ordered MoSe0.25S1.25Te0.5, ultrathin sheet
functional: RPBE
remark: doubtful: it includes the strain energy of another functional's geometry
mixing energy relative to isostructural Mo2S3Te and Mo2Se3Te sheets: 3.187 meV per atom

ordered MoSe1.25S0.25Te0.5, ultrathin sheet
functional: LAK
remark: doubtful: it includes the strain energy of another functional's geometry
mixing energy relative to isostructural Mo2S3Te and Mo2Se3Te sheets: 1.527 meV per atom